First-principles data

PBEsol gives a neutral La monovacancy (V_La) in LaP₅ (lanthanum pentaphosphide) (No. 11) (36-atom supercell, La-rich conditions) a formation energy E_f of 5.1 eV.
r2SCAN+D4 gives a neutral Ga vacancy (site 2 of 3) in In3Ga3As5Sb (P3m1) (36-atom cell, from the pure elements) (remark: doubtful: it includes the strain energy of another functional's geometry) a formation energy E_f of 1.4 eV.
PBE+D3(BJ) gives a neutral Te monovacancy (V_Te) in ordered Ta₀.₅Nb₀.₅STe (No. 187) (vs. pure elements, 24 atoms/cell) a formation energy E_f of 1.7 eV.
PET-OMat-S (machine-learned potential) predicts that a neutral Ge vacancy in Heusler FeCo2Ge (Fm-3m) (32-atom cell, from the pure elements) has a formation energy E_f of 1.9 eV.
PBEsol+D3 gives the neutral N self-interstitial (Nᵢ) in La₂NCl₃ (No. 72) (vs. pure elements, 24 atoms/cell) (remark: doubtful: it includes the strain energy of another functional's geometry) a formation energy E_f of 1.5 eV.
PBEsol predicts that a neutral Nb monovacancy (V_Nb) in TiTa₂NbC₄ (No. 10) (vs. pure elements, 32 atoms/cell) has a formation energy E_f of 5.5 eV.
r2SCAN+rVV10 predicts that a neutral Se monovacancy (V_Se) (site 4 of 4) in NbW₃Se₈ (No. 25) (vs. pure elements, 24 atoms/cell) (remark: doubtful: it includes the strain energy of another functional's geometry) has a formation energy E_f of 2.5 eV.
MACE-MPA-0 (machine-learned potential) predicts that a neutral Sb vacancy in In2AlGaAs3Sb (Pm) (32-atom cell, from the pure elements) has a formation energy E_f of 1.6 eV.
r2SCAN predicts that a neutral S monovacancy (V_S) (site 3 of 3) in ordered MoS₁.₅Te₀.₅ (No. 156) (vs. pure elements, 24 atoms/cell) (remark: doubtful: it includes the strain energy of another functional's geometry) has a formation energy E_f of 3.2 eV.
PBEsol predicts that a neutral As monovacancy (V_As) (site 2 of 3) in Al₆PAs₃Sb₂ (No. 25) (vs. pure elements, 24 atoms/cell) (remark: doubtful: it includes the strain energy of another functional's geometry) has a formation energy E_f of 3.2 eV.
MS2 gives a neutral Ga monovacancy (V_Ga) (site 1 of 8) in ordered GaSe₀.₈₇₅S₀.₁₂₅ (No. 1) (vs. pure elements, 32 atoms/cell) (remark: doubtful: it includes the strain energy of another functional's geometry) a formation energy E_f of 2.3 eV.
PBE predicts that a neutral Mg vacancy (site 1 of 2) in Mg2Pb3SnS6 (P3m1) (36-atom cell, from the pure elements) has a formation energy E_f of 2.7 eV.